Calculated properties

Formula; Symmetry; Method; Remark; Result; experiment
ScMgSi; I4/mmm; DFT (r2SCAN); -; "G 59 GPa; Young's modulus 141 GPa"; -
CsLuO2; I-42d; DFT (r2SCAN); -; formation enthalpy -2.8 eV per atom; -
K2CuF6; I4/mmm; DFT (r2SCAN); -; "volumetric mass density 3.23 g/cm3; ΔE vs. competing phases -33 meV/atom; atomisation energy per atom 3.42 eV per atom"; -
MgCN2; R-3m; r2SCANh; -; formation enthalpy -0.8 eV per atom; formation enthalpy -61 kcal/mol (298 K)
NaMn2O4; R-3m; DFT (r2SCAN); -; magnetic moment 0.3 μB/atom; -
Gd4Sc2O9; C2/m; the learned potential PET-OMATPES, at its own relaxed structure and not DFT's; -; "V0 (MLIP-relaxed structure) 13.39 Å³ per atom; formation energy from a machine learning potential at its own optimized geometries -3.747 eV per atom; ML-potential decomposition energy (negative if stable, all structures relaxed with the same potential) 30 meV/atom"; -
KLaTi2O6; R3; DFT (r2SCAN); -; calculated minimum vertical gap between the valence and conduction bands 2.72 eV; -
BaCr2Te4; C2/m; DFT (r2SCAN); the magnetic order is undecided; "highest magnetic moment on any atom 3.22 μB; magnetic polarization J 0.00 T; energy by which FM order is favored over the best competing order -1 meV per magnetic atom"; -
Mn3VF8; P2; r2SCAN+U; -; "highest magnetic moment on any atom 4.26 μB; magnetic polarization J 0.15 T; energy by which FM order is favored over the best competing order -14 meV per magnetic atom"; -
RbSrCl3; R-3; r2SCAN+rVV10; -; atomic volume 35 Å³ per atom; -
Ca2ZrF8; I-42m; DFT (r2SCAN); -; magnetic moment 0.0 μB/atom; -
FeCr3S6; R3; hybrid DFT (HSE06); -; atomic volume 19 Å³ per atom; -